CuPt-ordered Ga2PAs (R3m) by r²SCAN => lattice parameter a 3.929 Å, unit-cell parameter c 19.25 Å, density 4.748 g/cm³, mean distance to the closest neighbouring atom 2.384 Å, shortest As–X distance (X in the first shell) 2.423 Å, maximum distance from As to its first-shell neighbors 2.451 Å
Cd3Zn5S4Se4 (P3m1), at 4 GPa by HSE06 => calculated band gap 1.87 eV
InAl5PSb5 (P3m1) by TPSS (remark: doubtful: it includes the strain energy of another functional's geometry) => enthalpy of formation -0.14 eV atom⁻¹
zirconium hafnium tungsten nitride (Zr$_2$HfWN$_4$) (#12) by PBEsol => enthalpy of formation -1.50 eV atom⁻¹
magnesium molybdenum selenide (MgMo$_5$Se$_8$) (#216) by MVS => calculated min. direct gap 0.325 eV
cesium copper fluoride (CsCuF$_3$) (#127) by PBEsol (remark: doubtful) => enthalpy of formation -2.05 eV atom⁻¹
lead mercury sulfide (PbHg$_4$S$_5$) (#139), under an applied pressure of 2 GPa by PBEsol => electronic density of states near the Fermi level (within about 0.2 eV) 0.309 states/eV per atom
cesium thallium tantalum selenide (CsTl$_2$TaSe$_4$) (#121) by HSE06 => calculated min. direct gap 3.032 eV, orientationally averaged effective hole mass (harmonic average) 0.581 m_e
intermetallic Ta$_{11}$W (#65), under biaxial strain of +3% in the (001) plane by r²SCAN => maximum distance from W to its first-shell neighbors 2.862 Å, strain perpendicular to the (001) plane -3.361 %
MoSeTe (#8) by LDA => enthalpy of formation -0.42 eV atom⁻¹
indium gallium aluminum arsenide (InGa$_2$AlAs$_4$) (#6), [100] axis strained uniaxially by +0.75% by PET-OMat-S (machine-learned potential) => mean atomic volume 25.3 A^3/atom
intermetallic Ir$_3$Zn$_4$ (#166) by LDA => electronic density of states near the Fermi level (within about 0.2 eV) 0.652 states/eV per atom
As$_5$SbS$_4$Te$_5$ (#156) by HSE06+D3(BJ) => calculated band gap 0.00 eV
BaCaHgP2 (No. 36) by PET-OMat-S (machine-learned potential) => Voigt–Reuss–Hill shear modulus 27.80 GPa, Young's modulus (Voigt–Reuss–Hill average) 69.17 GPa, VRH Poisson's ratio 0.244, longitudinal sound velocity v$_l$ (polycrystalline) 3.892 km s⁻¹, transverse sound velocity v$_t$ of the polycrystalline aggregate 2.264 km s⁻¹, Θ$_D$ (elastic) 249.5 K
palladium germanide (Pd$_2$Ge) (#139) by PET-MAD-S 1.6 (machine-learned potential) (remark: doubtful: it relaxed to a cell whose proportions differ from the given one's by over 8%) => bulk modulus B$_0$ 139 GPa
IrPdNi4Ge4Si2 (I4mm) by r²SCAN => lattice parameter a 5.377 Å, unit-cell parameter c 11.44 Å, density 8.835 g/cm³, mean distance to the closest neighbouring atom 2.366 Å, shortest Si–X distance (X in the first shell) 2.305 Å, maximum distance from Si to its first-shell neighbors 2.695 Å
Sr2Cu3O5 (Cmmm) by LDA (remark: doubtful: it includes the strain energy of another functional's geometry) => enthalpy of formation -1.83 eV atom⁻¹
manganese aluminum boride (MnAl$_2$B$_2$) (#127) by PBEsol => bulk modulus B$_0$ 202 GPa
intermetallic Nb$_5$Re$_2$ (#166) by r²SCAN => mean atomic volume 16.9 A^3/atom
intermetallic InTaNi$_2$ (#123) by mBEEF => enthalpy of formation -0.20 eV atom⁻¹
intermetallic Sn$_3$Ga (#221) by MACE-MPA-0 (machine-learned potential) => mean atomic volume 25.6 A^3/atom
GdSiO (#166) by MACE-MPA-0 (machine-learned potential) => enthalpy of formation -2.21 eV atom⁻¹
beryllium copper iodide (BeCu$_2$I$_4$) (#121) by rSCAN (remark: doubtful: it includes the strain energy of another functional's geometry) => enthalpy of formation -0.53 eV atom⁻¹
C$_{16}$H$_4$Cl$_4$N$_4$ (#2), under biaxial strain of +1% in the (010) plane by rVV10 => strain energy E$_s$ 0.108 meV per atom, direction-averaged in-plane stress σ$_{ip}$ (positive for tension) 0.137 GPa